At the r2SCAN meta-GGA level, monoclinic La2YScP4 in P2/m, #10 shows a B0 of 84 GPa. According to r²SCAN shifted to the HSE06 gap, Sr2CuFeO3S in P4/nmm has a theoretical offset of the absorption onset above the band gap of 0.64 eV, a direct absorption onset at α = 10 μm⁻¹ of 3.66 eV, a coefficient of direct absorption for 589 nm light of 0.00 per μm and a maximum theoretical PV efficiency for a 0.5-micrometer-thick absorber (direct absorption only) of 6.2 %. At the r2SCAN meta-GGA level, Nb3Co2Si in Fd-3m shows a first-neighbor distance r(Co–Si) of 2.40 Å and a first-neighbor distance r(Nb–Co) of 2.69 Å. According to r2SCAN meta-GGA, EuThGe2O7 in C2 has a formation energy per atom of -2.72 eV/atom. According to r²SCAN+rVV10, Bi3Te4 in R-3m has a real permittivity ε′ at 633 nm of 6.6 and an imaginary dielectric function ε2(633 nm) of 57. According to r2SCAN meta-GGA, hexagonal Ti3MnRu2Al3 in P-62m, #189 has a Mn quadrupolar coupling constant CQ (absolute value) of 49.0 MHz, a highest pure quadrupole resonance frequency of manganese of 14.7 MHz, an EFG tensor eigenvalue Vzz for Ru of 0.46 ×10²¹ V/m², a ηQ(Ru) of 0.00, a Ru quadrupolar coupling constant CQ (absolute value) of 5.12 MHz and a highest pure quadrupole resonance frequency of ruthenium of 1.54 MHz. According to r²SCAN+rVV10, orthorhombic SrPrCuSe3 in Pnma, #62 has a me* of 0.62 m0. At the r2SCAN meta-GGA level, W2SiP in P4mm shows an average partial charge on tungsten by Bader partitioning of 0.35 e, an average partial charge on silicon by Bader partitioning of 0.11 e and an average partial charge on phosphorus by Bader partitioning of -0.82 e. According to r²SCAN+rVV10, orthorhombic NbTe3 in Cmcm, #63 has a 44 component of the elastic stiffness tensor in Voigt notation of 9.7 GPa, a 55 component of the elastic stiffness tensor in Voigt notation of 40.9 GPa and a 66 component of the elastic stiffness tensor in Voigt notation of 19.5 GPa. According to r2SCAN meta-GGA, Ti2CuGa3 in Cm has an average Bader volume of Ti of 11.4 Å^3, an average Bader volume of Cu of 15.1 Å^3 and an average Bader volume of Ga of 17.1 Å^3. At the r²SCAN+rVV10 level, triclinic C13H10BrN3O3 in P-1, #2 shows an effective mass of electrons at an angle of 27° to the crystallographic b axis of 4.8 m0, an electron effective mass me* at 36° to [1−11] of 6.1 m0 and an electron effective mass me* at 19° to [11−1] of 9.3 m0. According to r2SCAN meta-GGA, monoclinic Hf5TiN5 in C2/m, #12 has a plasma frequency ωp of 3.90 eV, a root-mean-square Fermi velocity of 4.70 ×10⁵ m/s, a resistivity–mean free path product (ρλ) of 16.9 ×10⁻¹⁶ Ω m², a lowest plasma frequency ωp of 3.38 eV, a largest principal plasma frequency of 4.42 eV and an electrical resistivity times electron mean free path (ρ·λ) for transport along the best axis of 13.9 ×10⁻¹⁶ Ω m².